| compound | case | method | remark | IR intensity per cell with the field normal to the surface [km/mol] |
|---|---|---|---|---|
| α-cristobalite SiO₂(101) with a single-silanol density of 4.9 nm⁻² | band of the antisymmetric deformation of CH3 bonded to O (2 modes per cell) at the reacting site after the step O-H* + SiMe3(OMe) → O-SiMe2(OMe)* + CH4, 1.6 nm² per periodic cell | r²SCAN+rVV10 | not checked against measurements; the product may have lower forms | 1.4 |
| otherwise H-covered Si(110) | band of the bend of SiH bonded to three Si (8 modes per cell) at the reacting site after the step SiCl4(g) → SiCl3* + Cl* (at two bonded surface atoms (bare Si and bare Si)), 1.3 nm² cell | rev-vdW-DF2 | not checked against measurements; the product may have lower forms | 4.1 |